Simulation summary

PbSnS2 (space group #123) by SevenNet-l3i5 (machine-learned potential) (remark: doubtful: the cell and its end members may not have kept one structure) → mixing energy relative to PbS and SnS in the Fm-3m structure 5.447 meV per atom
Zn5Mg2O7 (space group #160), Ag(Mg) (site 2 of 2), 1 in 6 by HSE → calculated widest DOS gap near the Fermi level EF 1.601 eV, calculated gap between the highest occupied and lowest unoccupied levels 0.844 eV, total spin magnetic moment of the cell 1 μ_B, largest local magnetic moment (spin contribution) 0.366 μ_B
ilmenite nickel titanate, In(Ti), 1 in 8 by GGA-PBEsol → unit-cell parameter a 5.035 angstrom, cell parameter along the c axis 13.56 angstrom, avg. dopant–NN distance (6 neighbors) 2.170 angstrom, volume change per atom 1.208 %
gold, slab cut parallel to the (111) plane, about 7 Å thick, with Pt for the outermost Au by GGA-PBE → calculated band-gap energy 0.0 eV